Simulation summary

hydroxyl-terminated wurtzite ZnO(0001) with bridging OH at a surface density of 5.6 nm⁻², F atom (in C2F3O2; bonded to C; one of 3 alike) of the adsorbed product of the step OH* + CF3COOH → O2CCF3* + H2O, surface coverage 0.92 nm⁻² by r2SCAN ΔSCF on r2SCAN+rVV10 geometries (remark: not checked against measurements; the slab has an unscreened polarization field; the product may have lower forms) => F 1s BE shift (reference: F attached to C in CF$_{3}$COOH vapor) -2.53 eV, F 1s initial-state shift vs. C-bound F in CF$_{3}$COOH(g) -1.49 eV, final-state term of ΔBE(F 1s) vs. gas-phase CF$_{3}$COOH (reference F bonded to C) -1.04 eV
solution equilibrium [Y(H$_{2}$O)$_{8}$]^3+ + HO$_{2}$^- <=> [Y(HO$_{2}$)(H$_{2}$O)$_{6}$]^2+ + 2 H$_{2}$O with water as the solvent, ligand, in any protonation state: peroxide by r2SCAN-D4/SMD//B3LYP-D4 with no outer waters (remark: the same calculation in ωB97M-V/SMD missed its lab check; the method's mean absolute error on like measurements is 8.8 log units) => log K for binding at 25 °C 15.3
hydroxylated α-Al$_{2}$O$_{3}$(0001) termination with 15.3 μ-OH/nm², surface O atom (bonded to 2 Al, and to Hf of the adsorbate; level with the adsorbate-free surface's top heavy atom; one of 2 alike) beside the adsorbed product of the step O-H* + O-Hf(NEtMe)3* → (O)2Hf(NEtMe)2* + HNEtMe (earlier: Hf(NEtMe)4 binds at O-H and loses NEtMe as HNEtMe), surface coverage 0.73 nm⁻² by PBEsol ΔSCF on r2SCAN+rVV10 geometries (remark: its lab check passed, but had no case like this; the product may have lower forms) => E$_{B}$(O 1s) (adsorbate-free surface E$_{vac}$ = 0, calibrated to one experimental line) 534.22 eV, O 1s BE shift from the substrate signal -0.12 eV
clean Si(100) (p(2×2), buckled dimers), one impact of a neutral 75 eV Ar atom, normal incidence, aimed 0.1 Å from the topmost Si atom, impact parameters 0.10 Å to top-layer Si and 1.82 Å to Si lying 1.4 Å below the top, slab temperature 0 K, depth measured from the topmost host atom (negative above it) by r2SCAN molecular dynamics (remark: one trajectory, not a mean) => slab kinetic energy at 375 fs 7.47 eV, slab kinetic energy at 417 fs 7.76 eV
asymmetric [111] tilt grain boundary in fcc Cu with misorientation angle 25.9° and boundary planes ($\bar{9}$ 16 $\bar{7}$)/($\bar{1}$ 1 0) by r2SCAN => largest-hole radius (distance to nearest atomic nucleus) 1.93 Å
4H-silicon carbide (space group P6$_{3}$mc), boron-fluorine pair (B$_\text{Si}$–F$_\text{C}$), 4H polytype, charge +2, Cs symmetry, atom: the defect's B, with 3 C as neighbours by r2SCAN => Einstein wavenumber ν̃_E in the stiffest direction with the remaining atoms held fixed 761 cm^-1, Einstein wavenumber along the intermediate principal axis (all other atoms fixed) 749 cm^-1, lowest vibrational wavenumber from the single-atom partial Hessian (all other atoms frozen) 639 cm^-1
FeSi-type cobalt monosilicide, niobium replacing cobalt (Nb$_\text{Co}$) by RPBE (remark: not checked against measurements) => lowest eigenvalue of the elastic dipole tensor (positive for lattice expansion) 16.5 eV, middle principal value of the elastic dipole tensor P$_{ij}$ (positive = expands the crystal) 16.5 eV, P$_{1}$ (elastic dipole principal values ordered P$_{1}$ ≥ P$_{2}$ ≥ P$_{3}$, positive for dilatation of the crystal) 20.7 eV
Ar + Nb system (two neutral atoms in free space), lowest-energy state found, with respect to the isolated atoms by scalar-relativistic ωB97M-V (remark: not checked against measurements) => interaction energy at a separation of 0.6 Å 785.8 eV, interaction energy at a separation of 0.7 Å 487.9 eV, interaction energy at a separation of 0.8 Å 310.5 eV, interaction energy at a separation of 0.9 Å 197.9 eV, interaction energy at a separation of 1 Å 128.3 eV, interaction energy at a separation of 1.1 Å 85.91 eV
substrate-free Hf$_{0.5}$Zr$_{0.5}$O$_{2}$ film with a thickness of 8 cation layers, cut parallel to the (110) plane of the polar Pca21 crystal, +3% in-plane biaxial strain, no adsorbates, polar axis along [001], Hf and Zr on alternating planes by r2SCAN+rVV10 (remark: not checked against measurements) => ECN of cation layer 1 from each surface, averaged over the two sides 5.1, ECN of cation layer 2 from each surface, averaged over the two sides 6.3, ECN of cation layer 3 from each surface, averaged over the two sides 6.7, ECN of cation layer 4 from each surface, averaged over the two sides 6.6
gaseous NF2, name: nitrogen difluoride by CCSD(T)//ωB97X-D3(BJ) (remark: not checked against measurements) => vertical IP 11.95 eV, adiabatic IE 11.57 eV, VEA 0.42 eV, adiabatic electron affinity (EA_a) 1.08 eV, VDE (anion) 1.53 eV
the aqueous conversion of [CuBr(H2O)3] (distorted tetrahedral, singlet) to [CuBr(H2O)] (linear, singlet), balanced by liquid water by ωB97M-V/SMD//B3LYP-D4 with no outer waters (remark: not checked against measurements) => standard ΔG at 25 °C -15.2 kJ/mol
adsorbed PH$_{3}$ on clean In$_{0.5}$Ga$_{0.5}$As(110), adsorbed without dissociation, 0.69/nm² by r2SCAN+rVV10 (remark: the alloy is an ordered stand-in) => surface distortion energy 0.12 eV, ΔE$_{def}$ of the adsorbate 0.10 eV, ΔE$_{int}$ of the deformed adsorbate and slab -1.02 eV, nonlocal dispersion contribution to the adsorption energy -0.17 eV, ΔZPE_ads 0.07 eV, highest harmonic wavenumber of the adsorbate 2461 cm^-1
SiCl adsorbed on Si-terminated IrSi(011) (axes b < a < c) by rev-vdW-DF2 => q$_{Bader}$(ads) 0.61 e, work function change upon adsorption at one adsorbate per 1.57 nm² 0.05 eV, highest harmonic vibrational frequency of the adsorbate 547 cm^-1
H interstitial in 4:1:1 (In:Ga:Sn) amorphous In-Ga-Sn oxide, q = +1, O–H group with O–In = 2.17, 2.19, 2.45 Å and H···O = 1.46 Å to the next O by r2SCAN (remark: a learned potential made the glass; this method's wavenumbers just missed their lab check) => harmonic wavenumber of the O–H stretching mode 2533 cm^-1, R_O-H 1.025 Å, Bader charge of H 0.62 e
substitutional nitrogen impurity (N_O) in amorphous In-Ga-Zn-O of composition In:Ga:Zn = 10:1:1, site-averaged value by r2SCAN (remark: a learned potential made the glass; not checked against measurements, and a related check on crystals missed; a single hole may be bound too weakly) => effective two-electron correlation energy (U_eff) 0.29 eV
vacant O site near the boundary between non-crystalline HfO$_{2}$ and non-crystalline SiO$_{2}$, 1.5 Å into the amorphous SiO2 from interface 1, total charge 0, reaction: the O vacancy + H2 → 2 H on its cations by HISS (remark: one path at one site in one model; the H2 is bound to the site; not checked against measurements) => energy change from the isolated neutral site and gaseous H$_{2}$ to the initial state 0.06 eV, transition-state energy relative to the isolated neutral site and gas-phase H$_{2}$ 0.23 eV, formation energy of the final state from the neutral site and gas-phase H$_{2}$ -0.70 eV
asymmetric 78.6° tilt grain boundary about [110], (0 0 1)/(-7 7 2) in bcc Mo by PBEsol (remark: not checked against measurements) => grain-boundary energy γ$_{GB}$ 1.82 J/m2
Si(110), with one H on each top Si atom versus amorphous SiO2 with 4.1 OH per nm², initial uptake of SnCl4 with no inhibitor, precursor at 10 Pa by transition-state theory on rev-vdW-DF2//r2SCAN+rVV10 (no better than guessing on published processes) (remark: this method missed its lab check on sticking probabilities; first steps on ideal surfaces, not a film's selectivity; one patch of a glass that a learned potential made; the limits are for a further step that takes 1 s or no time; the slab has a lower form; this approach missed its lab check on selectivity; uptake on SiO2 may be too low) => lower limit of log10 of the uptake rate on H-terminated Si(110) over that on SiO2 (250 °C) -12.0, lower limit of log10 of the uptake rate on H-terminated Si(110) over that on SiO2 (400 °C) -9.2, lower limit of log10 of the uptake rate on H-terminated Si(110) over that on SiO2 (550 °C) -7.4, upper limit of log10 of the uptake rate on H-terminated Si(110) over that on SiO2 (250 °C) -7.8, upper limit of log10 of the uptake rate on H-terminated Si(110) over that on SiO2 (400 °C) -5.9, upper limit of log10 of the uptake rate on H-terminated Si(110) over that on SiO2 (550 °C) -4.7
an O vacancy near the interface of amorphous Al2O3 on amorphous In3GaZn2O8, 2.4 Å into the amorphous In3GaZn2O8 from interface 2, total charge +1, reaction: H in the O vacancy → the vacancy + H on a nearby anion by HSE06 (remark: one path at one site in one model; may include a change elsewhere in the stack; not checked against measurements) => ΔE‡ (forward) 0.97 eV, reverse activation energy 1.15 eV, ΔE = E$_{final}$ − E$_{initial}$ -0.18 eV
alpha-silicon nitride, interstitial argon atom (Ar$_\text{i}$) by HSE06 (remark: the carriers may be the host's own; a lower state may be missing; this method missed its lab check) => most positive thermodynamically stable charge state 0.00 e
SrNi$_{12}$B$_{6}$ (space group R$\bar{3}$m), after r2SCAN structural relaxation by HSE06 => average Fermi velocity 3.94 ×10⁵ m/s
amorphous SiO2 with 4.1 OH per nm², reaction O-H* + Zr(NMe2)4 → O-Zr(NMe2)3* + HNMe2 (Zr(NMe2)4 = tetrakis(dimethylamido)zirconium) at a full inhibitor layer of acetic acid (bound by AcOH + OH* → C2H3O2* + H2O; 3.4 per nm²), 1.45 nm² cell, gas at 10 Pa by transition-state theory on HSE06-D3(BJ)//r2SCAN+rVV10 (remark: not checked against measurements; from a constrained structure, not a true saddle; one patch of a glass that a learned potential made; the slab has a lower form; with estimated vibrations) => log10(net TOF / s⁻¹) at 150 °C, without competing reactions -8.9, log10(net TOF / s⁻¹) at 250 °C, without competing reactions -8.2, log10(net TOF / s⁻¹) at 350 °C, without competing reactions -7.7
gas-phase negative ion formation via e⁻ + CHFBr$_{2}$ → CFBr$_{2}$⁻ + H by CCSD(T)//ωB97X-D3(BJ) (remark: not checked against measurements) => minimum energy thermochemically required for the reaction at 0 K 1.74 eV
the reaction cyclo[CH2CH2CHCHCH]* → CpH* + H* on Si-terminated NbSi2(10-12) by rev-vdW-DF2 (remark: not checked against measurements) => ΔE$_{rxn}$ (species adsorbed separately) 0.09 eV
amorphous In-Zn oxide (In:Zn = 2:1), In atom (bonded to 6 O at 2.11 to 2.55 Å), defect-free, quenched sample 2 by r2SCAN with semicore states (remark: such values missed their lab check, which had only other elements; a learned potential made the glass; the sign means little, as η is near 1) => C_Q(¹¹⁵In) 223 MHz
gas-phase reaction PbF2 → PbF + F by a collision-limit estimate on CCSD(T)//PBE0-D3(BJ) (remark: not checked against measurements; spin-orbit coupling is treated only roughly) => log10 of the upper-bound first-order rate constant (s⁻¹) in the high-pressure limit at 200 °C -31.0, log10 of the upper-bound first-order rate constant (s⁻¹) in the high-pressure limit at 300 °C -22.8, log10 of the upper-bound first-order rate constant (s⁻¹) in the high-pressure limit at 400 °C -17.1
BPSG (Si$_{28}$B$_{6}$P$_{4}$O$_{75}$ model, Si:B:P = 14:3:2), reaction B-O + HF → B-F + H-O of one molecule with one B-O bond, for cleavage of one typical 1.35 Å bond between the B under attack (bound to 3 O) and the departing O (bound to 1 B and 1 Si, bond angle 142°) by r2SCAN+rVV10 (remark: this method missed its lab check on reaction energies; the glass is a bond-switching model) => net reaction energy E$_{rxn}$ (reference: molecule in vacuum and empty glass matrix, negative values favorable) -0.42 eV
molybdenite (molybdenum disulphide) (space group P6$_{3}$/mmc), lithium replacing molybdenum (Li$_\text{Mo}$) by DD-RSH-CAM => distance between Li and its nearest neighbor S in the 0 charge state 2.46 Å, Li off-site displacement, q = 0 0.02 Å, distance between Li and its nearest neighbor S in the -1 charge state 2.45 Å, Li off-site displacement, q = -1 0.02 Å, distance between Li and its nearest neighbor S in the -2 charge state 2.44 Å, Li off-site displacement, q = -2 0.04 Å
tetragonal (P42/nmc) Hf0.5Zr0.5O2 with Ca on 6.25% of the cation sites and compensating vacancies on 3.12% of the O sites, clamped to the polar phase's (001) plane at 0% biaxial strain, in its own lowest orientation, one quasi-random Hf15Zr15Ca2O62 cell by HSE06 on r2SCAN+rVV10 geometries (remark: not checked against measurements; the tetragonal cell is distorted, and is tetragonal only on average) => computed E$_{g}$ (counting any defect levels) 5.62 eV
N dangling bond (backed by three Ga) with added H near the interface of SiO2 on the polar faces of GaN, 1.1 Å inside GaN from interface 2, SiO$_{2}$/GaN on the (000$\bar{1}$) N face by r2SCAN (remark: one site in one model; this method missed its lab check) => N-H bond length, charge state 0 1.025 Å, ν̃_harm(N-H), charge state 0 3370 cm^-1, anharmonic ν(N-H), q = 0 3214 cm^-1, harmonic N-D stretch wavenumber at charge state 0 2463 cm^-1, ν$_{anh}$(N-D), charge 0 2379 cm^-1
TaAs (tantalum arsenide) (space group I4$_{1}$md), suspended (100)-oriented film, 1.72 nm in thickness,, 10 ML, T = 300 K, I ∥ [001] by PBEsol on rescaled r2SCAN geometries (remark: not checked against measurements) => ballistic conductance per unit width G/W 1.65 G₀/nm, ballistic electrical conductance divided by cross-section area 0.0746 ×10¹⁵ S/m², (G$_{bal}$/A)/(G$_{bal}$/A)_bulk 3.91, relative conductivity σ/σ$_{bulk}$ (constant-τ approximation, same τ for both) 1.75
ZrO$_{2}$, tetragonal, S.G. P42/nmc, cation sites 3.12% Lu and 3.12% Ta, fully relaxed Zr$_{30}$LuTaO$_{64}$ supercell, one special quasi-random structure by r2SCAN (remark: not checked against measurements) => orientationally averaged ε$_{∞}$ 5.06